DFT results

Task: estimate the PW91 result for Ge3N4 [I-43d].
Answer: formation energy 0.05 eV/atom
When Ge3N4 (phase not stated) is measured, the formation enthalpy is -65.3 kJ/mol (298 K).

Q: What does DFT (LDA) give for ZrSSe [P3m1]?
A: The formation energy is -1.54 eV/atom.

Q: What does DFT (r2SCAN) give for CuHgO2 [P3m1] (remark: doubtful: it includes the strain energy of another functional's geometry)?
A: The formation energy is -0.30 eV/atom.

Q: What does DFT (r2SCAN) give for Ca4PtO6 [R-3c] (remark: doubtful: it includes the strain energy of another functional's geometry)?
A: The formation energy is -2.60 eV/atom.

Task: estimate the DFT-PBE result for Cd3Hg3P4 [P-42m].
Answer: formation energy 0.31 eV/atom

Task: estimate the PW91 result for ordered Sn0.25Ge0.375Si0.375 [Cm].
Answer: formation energy 0.08 eV/atom

Q: What does DFT-PBEsol give for HfTaCSi [R3m] (remark: doubtful: it includes the strain energy of another functional's geometry)?
A: The formation energy is -0.59 eV/atom.

Q: What does optB88-vdW give for SrLaC12 [P4/mmm] (remark: doubtful: it includes the strain energy of another functional's geometry)?
A: The formation energy is 1.51 eV/atom.

Task: estimate the DFT (LDA) result for Pd4InGa [P-6m2].
Answer: formation energy -0.54 eV/atom

Task: estimate the DFT-PBEsol result for ScWPt2 [Amm2].
Answer: formation energy -0.58 eV/atom

Q: What does DFT (r2SCAN) give for PbSn [P4/mmm]?
A: The formation energy is 0.16 eV/atom.

Task: estimate the PET-OMat-S (machine-learned potential) result for CrW3CN3 [P3m1].
Answer: formation energy -0.28 eV/atom

Task: estimate the DFT (r2SCAN) result for RuPdIrSi6 [P3m1] (remark: doubtful: it includes the strain energy of another functional's geometry).
Answer: formation energy -0.34 eV/atom

Task: estimate the r2SCAN+rVV10 result for ZrPtSe4 [P2/m] (remark: doubtful: it includes the strain energy of another functional's geometry).
Answer: formation energy -0.91 eV/atom

Task: estimate the PET-OMat-S+D3(BJ) (machine-learned potential) result for TiSnS4 [P3m1].
Answer: formation energy -0.94 eV/atom

Q: What does PBE+D3(BJ) give for B2SbAs [P-4m2]?
A: The formation energy is 0.26 eV/atom.

Task: estimate the DFT-PBE result for HfTi2O6 [C2].
Answer: formation energy -3.10 eV/atom

Q: What does DFT (LDA) give for PdWS2Se2 [P2/m]?
A: The formation energy is -0.43 eV/atom.

Task: estimate the DFT-PBE result for Pb3Hf2SnO9 [P4/mmm].
Answer: formation energy -2.16 eV/atom

Q: What does DFT (LDA) give for ordered ZnS0.6Se0.4 [R3m]?
A: The formation energy is -0.75 eV/atom.

Q: What does DFT (LDA) give for HfCoCuAl [Pmm2]?
A: The formation energy is -0.20 eV/atom.

Task: estimate the DFT-PBE result for ordered Sn0.375Si0.125Ge0.5 [P-43m].
Answer: formation energy 0.06 eV/atom

Q: What does DFT-PBEsol give for Pt4S3Se5 [P3m1] (remark: doubtful: it includes the strain energy of another functional's geometry)?
A: The formation energy is -0.39 eV/atom.

Task: estimate the DFT-PBE result for ordered Y3Ta0.5Nb0.5O7 [C2/m].
Answer: formation energy -3.41 eV/atom

Task: estimate the PET-OMat-S (machine-learned potential) result for SnAu3 [I4/mmm].
Answer: formation energy -0.06 eV/atom

Task: estimate the rev-vdW-DF2 result for MgSnZnO3 [P4mm].
Answer: formation energy -1.67 eV/atom

Task: estimate the DFT-PBEsol result for Ni3Fe [P2/m].
Answer: formation energy -0.03 eV/atom

Q: What does DFT-PBE give for ordered HgS0.2Se0.4Te0.4 [R3m]?
A: The formation energy is -0.15 eV/atom.

Q: What does PW91 give for KZn2Ga2 [P4/nmm]?
A: The formation energy is -0.05 eV/atom.

Task: estimate the DFT-PBEsol result for Tl2CdGeTe4 [I-42m].
Answer: formation energy -0.22 eV/atom

Q: What does DFT-PBE give for Lu3Fe6Ni2Tl [P63/mmc]?
A: The formation energy is -0.07 eV/atom.

Task: estimate the DFT (LDA) result for CoRu [P3m1] (remark: doubtful: it includes the strain energy of another functional's geometry).
Answer: formation energy 0.19 eV/atom